| crystal | symmetry | system | method | calculated lowest direct bandgap [eV] |
|---|---|---|---|---|
| matlockite-type BaFCl | - | (100) facet, 4.4 Å film | HSE06@PBE | 6.966 |
| cubic Pt1 Si1 Ti1 | F-43m, No. 216 | - | HSEsol | 2.616 |